compound; symmetry; case; method; remark; result; measured
Si; Fd-3m; interstitial Fe at the extrinsic stacking fault on (111), charge q = 0, vs. its ground-state bulk site; r²SCAN (VASP); not checked against measurements; "site energy ΔE for 4-fold Si coordination, 0.4 Å from the central plane of the planar defect 0.038 eV; site energy ΔE for 6-fold Si coordination, 1.6 Å from the central plane of the planar defect 0.508 eV; site energy ΔE for 6-fold Si coordination, 2.0 Å from the central plane of the planar defect 0.620 eV; site energy ΔE for 2-fold Si coordination, 3.1 Å from the central plane of the planar defect -0.003 eV; site energy ΔE for 6-fold Si coordination, 12.6 Å from the central plane of the planar defect 0.662 eV; site energy ΔE for 4-fold Si coordination, 13.0 Å from the central plane of the planar defect 0.001 eV"; -
cubic CeO2; -; As_O defect, under the most favourable growth conditions for the dopant, Δμ_As = 0 eV and Δμ_O = -3.28 eV relative to the elemental phases; r²SCAN with HSE06 band edges; not checked against measurements; "formation energy E_f of the defect with charge +4 for a Fermi level at the top of the valence band -5.15 eV; formation energy E_f of the defect with charge +3 for a Fermi level at the top of the valence band -3.23 eV; formation energy E_f of the defect with charge +2 for a Fermi level at the top of the valence band -0.35 eV"; -
the gas-phase dissociative electron attachment e⁻ + AlH(NMe2)2 → AlH(NMe2) + NMe2⁻; -; -; ωB97M-V//ωB97X-D3(BJ); not checked against measurements; thermodynamic threshold energy at 0 K 3.53 eV; -
amorphous In-Ga-Zn oxide (In:Ga:Zn = 1:3:2); -; "O atom (bonded to 2 Ga and 1 Zn; 2.67 Å from the defect) at an O vacancy holding one H (charge -1; as H on metal; the missing O was bonded to 2 In and 1 Ga; nearest metals In at 1.4 Å, In at 1.8 Å, Ga at 2.3 Å, Zn at 3.4 Å and Zn at 3.4 Å)"; r2SCAN meta-GGA; "such values missed their lab check; a learned potential made the glass; metals trap two of the electrons, and in HSE06 such forms are almost never as stable as charge +1"; "¹⁷O QCC (C_Q) 5.27 MHz; EFG tensor asymmetry 0.38"; -
the gas-phase dissociation SnMe(NH2)3 → Sn(NH2)3 + CH3; -; -; r²SCAN-D4//ωB97X-D3(BJ); not checked against measurements; bond cleavage energy at 0 K 2.40 eV; -
clean (110) surface of molybdenum; -; "reaction Mo(cht)(CO)3 → Mo(cht)(CO)3* (between the inhibitors; Mo(cht)(CO)3 = tricarbonyl(cycloheptatriene)molybdenum) at a full inhibitor layer of trimethoxy(propyl)silane (bound by Si(nPr)(OMe)3 → SiC5H13O2* + CH2O* + ½ H2; 2.0 per nm²), 1.54 nm² surface unit cell"; r²SCAN+rVV10; "not checked against measurements; the inhibitors move aside, over an unknown barrier"; energy change of reaction from isolated reactants to adsorbed products -2.66 eV; -
interstitial carbon at an asymmetric 22° grain boundary in hexagonal close-packed ruthenium, boundary planes (10 -9 -1 7)/(5 -11 6 7); -; ML-potential energy ranking 3 of 101 (1 = lowest energy), solute loading 0.84 atoms per nm²; r2SCAN meta-GGA; -; "shortest C-Ru contact 1.95 Å; Bader partial charge on the C solute -0.78 e; Voronoi volume of the C solute 9.9 Å^3"; -
a-InGaZnO4 at a low density of 4.75 g/cm³; -; "O atom (bonded to 1 In and 2 Ga; 2.67 Å from the defect) at an O vacancy holding one H (charge +1; as H on metal; the missing O was bonded to 2 In and 1 Ga; nearest metals Ga at 1.9 Å, In at 2.1 Å, In at 2.5 Å, Ga at 3.3 Å and In at 3.7 Å)"; r2SCAN meta-GGA; "not checked against measurements; a learned potential made the glass; without the cell's charged background, about 0.2 eV higher per unit of positive charge; with the core hole its sign may differ"; "initial-state O 1s core-level binding energy shift relative to the O average in the defect-free film 0.22 eV; O 1s BE shift (initial state only, same atom, defective minus pristine) 0.27 eV"; -
reaction Rh(acac)(CO)2(g) + 27/2 H2O2(g) → Rh(s) + 7 CO2(g) + 17 H2O(g); -; acac: acetylacetonate; CCSD(T) with measured sublimation enthalpies; -; reaction enthalpy ΔH at T = 298 K -45.57 eV; -
α-cristobalite SiO2(101) with 4.9 single silanols per nm²; -; "N atom (in C2H8NOSi; bonded to 2 C and Si) of the adsorbed product of the step O-SiH(NMe2)2* + H2O → O-SiH(NMe2)(OH)* + HNMe2 (earlier: SiH(NMe2)3 binds at O-H and loses NMe2 as HNMe2), coverage 0.61 per nm²"; r²SCAN ΔSCF on r²SCAN+rVV10 geometries; "not checked against measurements; the product may have lower forms"; "ΔE_B(N 1s) relative to gas-phase 3DMAS (N bound to 2 C and Si) 0.47 eV; N 1s BE shift (initial-state only, vs. N bound to 2 C and Si in (Me2N)3SiH gas) 0.89 eV; final-state (screening) part of the N 1s shift (relative to N bonded to 2 C and Si in gaseous SiH(NMe2)3) -0.42 eV"; -
hydroxylated m-HfO2(-111) with 2.3 terminal and 2.3 bridging OH/nm²; -; etch step *Hf + *OH + HCl(g) → *Hf-Cl + H2O(g) (HCl turning OH into H2O), surface unit cell of 1.31 nm²; RPBE//r²SCAN+rVV10; "not checked against measurements; a barrierless path may exist; a better way to the gas may need less; a lower path may exist; other bonds change too"; overall activation energy with desorption included, taken as the largest climb from any state to a later one 2.05 eV; -
Al3Ti; I4/mmm; Co on Ti's site, D022 structure; RPBE; "not checked against measurements; it's magnetic in only some functionals"; "relative formation energy of Co (most stable site = 0) under extreme Al-rich conditions, at which a native defect forms at no energy cost 0.00 eV; relative formation energy of Co (most stable site = 0) under extreme Ti-rich conditions, at which a native defect forms at no energy cost 0.73 eV; formation energy above that of the most favorable Co site, for chemical potentials at the middle of their allowed range 0.00 eV"; -
thermal ALD of CoSi on Co/Si-terminated CoSi(100) from Co(CO)3(NO), then Si3H8; -; doses: 10 Pa for 2 s then 100 Pa for 10 s, with 5 s purges; a mean-field microkinetic model on optB88-vdW//rev-vdW-DF2 (worse than guessing on published processes); "this model missed its lab check; growth from the precursor alone may be false; the model has no sink for the precursor's carbon, so any that stays limits growth; saturation is unsure, as dense layers rebuild the surface; no growth of CoSi, with solid Si3N4 favoured; that may be false, as this functional puts deposition too far uphill"; "net Co gain per ALD cycle at a substrate temperature of 100 °C 0.00 atoms/nm²; net Si gain per ALD cycle at a substrate temperature of 100 °C 0.00 atoms/nm²"; -
amorphous Si3N4 with 4.3 NH2 and 4.3 NH per nm²; -; "tricarbonyl(2,3-dimethylbutadiene)ruthenium adsorbed on a full inhibitor layer of butanal (bound by butanal → C4H8O*; 0.9 per nm²), 1.16 nm² cell"; ωB97M-V//r²SCAN+rVV10; "not checked against measurements; one patch of a glass that a learned potential made; the slab has a lower form"; energy change on adsorption of the intact molecule (negative if bound) -0.86 eV; -
ScAl3; Pm-3m; He_i diffusion; r2SCAN meta-GGA; not checked against measurements; "3D migration energy barrier E_m without zero-point correction 1.03 eV; ZPE-corrected migration barrier for 3D diffusion 1.02 eV"; -
pristine (110) facet of W; -; ordered monolayer of the thiol C6H5F9S (R-SH → RS* + ½ H2, R = 1H,1H,2H,2H-perfluorohexyl), 2.83 × 10¹⁴ molecules/cm², 1 per cell; r²SCAN+rVV10 on rev-vdW-DF2 geometries; not checked against measurements; "average reaction energy per adsorbate (uncoated surface and gas as reference, negative = favourable) -3.08 eV; surface work function prior to functionalisation 5.03 eV"; -
Si0.5Ge0.5(100)-(2×1), with one H on each dimer atom; -; "etch step (*Si)Si(OH)3 + H2O(g) + H2O(g) → *SiH + H2O(g) + Si(OH)4(g) (H2O breaking the last Si-Si back bond, with a second H2O as the proton's relay; once the site has reacted with 2 H2O), at the Si that starts bonded to O at 1.63, O at 1.64, O at 1.65 and Si at 2.36 Å, whose 2.36 Å bond breaks, 1.22 nm² cell"; rev-vdW-DF2//r²SCAN+rVV10; "not checked against measurements; one random arrangement of the alloy"; co-adsorption energy of the two reactant molecules (negative if bound) -0.98 eV; -
4H-SiC; P63mc; O on C's site next to interstitial O, in its lowest form at each charge; HSE06 hybrid DFT; not checked against measurements; "lowest eigenvalue of the elastic dipole tensor in charge state 0 (positive for lattice expansion) 6.9 eV; median of the three elastic dipole tensor eigenvalues for the defect with charge 0 (positive when the crystal tends to expand) 10.3 eV; P_1 in the 0 charge state (elastic dipole principal values ordered P_1 ≥ P_2 ≥ P_3, positive for dilatation of the crystal) 25.3 eV"; -
hydroxylated wurtzite ZnO(0001), with 5.6 bridging OH per nm²; -; band of the O-H stretch of OH bonded to three Zn (one mode per cell) at the reacting site after the step O-H* + MoO2Cl2 → O-MoO2Cl* + HCl, 1.1 nm² cell; DFT (PBEsol); "the slab has an unscreened polarization field; the product may have lower forms"; d_avg of the bonds involved in the stretching mode 0.974 Å; -
the gas-phase reaction Zn(vinyl)Cl → ZnCl + vinyl; -; -; PBE0-D3(BJ); not checked against measurements; "bond dissociation enthalpy (BDE) at 298 K 327.0 kJ/mol; entropy of reaction at 298 K and 1 bar 159 J/(mol K)"; -
AlH(CH3) adsorbed on Al/Ni-terminated NiAl(110) precovered with 12.8 Al per nm²; -; 0.94 nm² cell; rev-vdW-DF2; an adsorbed state may be short-lived; "minimum Al-Al bond length between adsorbate and surface 2.57 Å; minimum bond length from adsorbed-species hydrogen to surface aluminum 1.73 Å; Al–C bond length in the adsorbate 1.96 Å; C–H bond length in the adsorbate 1.10 Å; Al–H bond length in the adsorbate 1.81 Å"; -
pristine TiN(100); -; "surface Ti atom (bonded to 5 N, and to C of the adsorbate; level with the adsorbate-free surface's top heavy atom) beside intact adsorbed hexafluoroacetylacetone (enol), areal coverage of 0.86 per square nanometer"; RPBE ΔSCF on r²SCAN+rVV10 geometries; "its lab check passed, but had no case like this; its calibration, in a metal, may not carry over; at best metastable, as a reacted form is lower"; Ti 2p3/2 core-level binding energy relative to E_F (calibrated against one experimental peak) 454.91 eV; -
hydroxylated m-ZrO2(-111) at a bridging OH coverage of 4.5 nm⁻²; -; "C atom (bonded to H and 2 C; one of 3 alike) of intact adsorbed pyridine, areal coverage of 0.75 per square nanometer"; PBEsol ΔSCF on r²SCAN+rVV10 geometries; its lab check passed, but had no case like this; C 1s XPS binding energy referred to the vacuum level of the surface before adsorption and calibrated to a single measured peak 290.40 eV; -
gaseous HfF4(NCMe); -; name: (acetonitrile)tetrafluorohafnium; binary-encounter-Bethe (BEB) theory on Hartree-Fock orbitals with an ωB97M-V threshold; "not checked against measurements; its ionization threshold is unsure; Hartree-Fock's electronic state may differ from DFT's"; "total electron ionization cross section at 15 eV 0.192 Å²; total electron ionization cross section at 20 eV 1.72 Å²; total electron ionization cross section at 30 eV 5.69 Å²; total electron ionization cross section at 50 eV 9.85 Å²; total electron ionization cross section at 70 eV 11.6 Å²; total electron ionization cross section at 100 eV 12.3 Å²"; -
c-In2O3; -; Cu_i defect; r2SCAN meta-GGA; -; "minimum Cu–O interatomic distance in charge state +3 2.07 Å; minimum Cu–O interatomic distance in charge state +2 2.04 Å; minimum Cu–O interatomic distance in charge state +1 1.90 Å"; -
amorphous oxide of In and Zn in the atomic ratio 1:3; -; "O atom (bonded to 3 In and 1 Zn; 3.04 Å from the defect) at an O vacancy holding one H (charge +1; as H on metal; the missing O was bonded to 1 In and 3 Zn; nearest metals Zn at 1.9 Å, Zn at 2.0 Å, In at 2.3 Å, Zn at 2.4 Å and Zn at 3.1 Å)"; LAK on r²SCAN geometries; "such values missed their lab check; a learned potential made the glass"; ¹⁷O QCC (C_Q) -2.02 MHz; -
isolated Ru atom on suspended defect-free single-layer h-BN, strained 2% biaxially in tension; -; -; rev-vdW-DF2 on r²SCAN+rVV10 geometries; not checked against measurements; out-of-plane migration barrier through the layer from the landing site 5.03 eV; -
amorphous Al2O3 with 7.2 OH/nm²; -; "MoCl5 adsorbed on a full inhibitor layer of methanethiol (bound by MeSH + OH* → CH3S* + H2O; 4.5 per nm²), 1.11 nm² surface unit cell"; r²SCAN+rVV10; "one patch of a glass that a learned potential made; the slab has a lower form"; "closest Cl···H contact, Cl of the molecule to H of the surface 2.14 Å; closest Cl···Al contact, Cl of the molecule to Al of the surface 2.43 Å; d_min(Mo_molecule–S_inhibitor) 2.41 Å; elevation of the precursor's Mo above the highest non-hydrogen atom of the undisturbed layer 0.3 Å; adsorbate net charge from Bader analysis -0.66 e"; -
amorphous In-Ga-Zn oxide (In:Ga:Zn = 2:1:1); -; "Zn atom (bonded to 4 O; 3.77 Å from the defect) at an O vacancy holding one H (charge +1; as H on metal; the missing O was bonded to 2 In and 1 Ga; nearest metals In at 2.1 Å, In at 2.4 Å, Zn at 2.6 Å, Ga at 2.7 Å and Zn at 3.1 Å)"; HSE06 on r²SCAN geometries; "such values missed their lab check; a learned potential made the glass"; ⁶⁷Zn quadrupole coupling constant (C_Q) -23.2 MHz; -
Ga2O3 in the amorphous state; -; "Ga atom (bonded to 5 O; 3.48 Å from the defect) at interstitial H (charge -1; as H on metal; nearest metals Ga at 1.6 Å, Ga at 2.4 Å, Ga at 2.6 Å, Ga at 2.9 Å and Ga at 2.9 Å)"; r2SCAN meta-GGA; "not checked against measurements; a learned potential made the glass; the structure isn't a minimum in HSE06; usually not the lowest form at this charge; without the cell's charged background, about 0.2 eV higher per unit of positive charge; with the core hole its sign may differ"; "initial-state Ga 1s core-level binding energy shift relative to the Ga average in the defect-free film -0.31 eV; Ga 1s BE shift (initial state only, same atom, defective minus pristine) -0.07 eV"; -
Al on Ga's site with added F near the interface of amorphous SiO2 on amorphous InGaZnO4 (model 2); -; distance from interface 1 into the amorphous InGaZnO4: 6.4 Å; HISS; "one site in one model; a metastable level in HSE06; includes a wider rearrangement of the stack; its depth differs with its charge; the same calculation in HSE06 missed its lab check"; (+2/+1) charge transition level above the a-InGaZnO4 VBM 1.85 eV; -
Mn5Si3-type Zr5Si3; P63/mcm; -; r2SCAN meta-GGA; -; "cell parameter a 7.997 Å; cell parameter along the c axis 5.571 Å"; a = 7.885 Å (hexagonal)